At the HSE06 on r²SCAN geometries level, an O atom (neighbours Ga at 1.88 Å (which has 4 O), Ga at 1.92 Å (3 O), Ga at 1.96 Å (5 O); 5.45 Å from the defect) at an O vacancy holding one H (charge 0; as H on metal; the missing O was bonded to 1 In and 2 Ga; nearest metals Ga at 1.8 Å, Ga at 2.2 Å, In at 2.4 Å, In at 3.2 Å and In at 3.7 Å) in amorphous InGaZnO4 (cooled at 3 K/ps) (remark: a learned potential made the glass; it may ionize in a larger cell; this form is never the stable one in HSE06) shows a net s spin on the atom (in its PAW sphere) of 0.011 electrons and a net p spin on the atom (in its PAW sphere) of 0.055 electrons.